compound  symmetry  case  functional  remark  result
CoPdS2  P-6m2  -  HSE06  -  DOS near E_F (about ±0.2 eV) 0.485 states/eV per atom; average Fermi velocity 4.256 10⁵ m/s
ScHfPd4Si2  Amm2  -  LDA  -  DOS near E_F (about ±0.2 eV) 0.456 states/eV per atom
Hf3ZrCN2  R3m  +1.5% uniaxial strain along [11-20]  PBEsol  -  DOS near E_F (about ±0.2 eV) 0.452 states/eV per atom; strain-induced change in total energy 0.615 meV atom⁻¹; σ_uniaxial (tensile > 0) 3.406 GPa
YRu  Pm-3m  -2.25% uniaxial strain along [111], other dimensions held  HSE06  -  DOS near E_F (about ±0.2 eV) 0.473 states/eV per atom; average Fermi velocity 9.206 10⁵ m/s; strain-induced change in total energy 5.094 meV atom⁻¹; σ_uniaxial (tensile > 0) -3.827 GPa
Ba3BiAs4  Immm  +1.5% uniaxial strain along [001]  HISS  doubtful  DOS near E_F (about ±0.2 eV) 0.187 states/eV per atom
Fe6PtPdNi2  P4mm  -  LDA  -  DOS near E_F (about ±0.2 eV) 1.026 states/eV per atom; spin polarization ratio near the Fermi energy -31.24 %; maximum atom-resolved spin moment 2.693 μ_B
Ba2AlP2  Cmc21  -  optB88-vdW  doubtful  DOS near E_F (about ±0.2 eV) 0.339 states/eV per atom
CaMgSb  I4/mmm  -3% uniaxial strain along [001], other dimensions held  r2SCAN+rVV10  -  DOS near E_F (about ±0.2 eV) 0.213 states/eV per atom
Te3Se4  C2/m  at 3 GPa  HSE06+D3(BJ)  -  DOS near E_F (about ±0.2 eV) 0.037 states/eV per atom
Ti3Co2Au3  P-62m  +2.25% shear strain between [11-20] and [0001]  LAK  -  DOS near E_F (about ±0.2 eV) 0.655 states/eV per atom
2H-TaS2  P63/mmc  -  r2SCAN  -  DOS near E_F (about ±0.2 eV) 0.756 states/eV per atom
Pt2Si  P-62m  -  mBEEF  -  DOS near E_F (about ±0.2 eV) 0.203 states/eV per atom
Pt4CuAl3  Pmmm  at 1.5 GPa  LDA  -  DOS near E_F (about ±0.2 eV) 0.257 states/eV per atom
CoIr5Si3  I-4m2  -  r2SCAN  -  DOS near E_F (about ±0.2 eV) 0.869 states/eV per atom
TaZrW2C4  P2/m  -  r2SCAN+SOC  -  DOS near E_F (about ±0.2 eV) 0.320 states/eV per atom
Au5Ag4  I4/mmm  -  OFR2  -  DOS near E_F (about ±0.2 eV) 0.272 states/eV per atom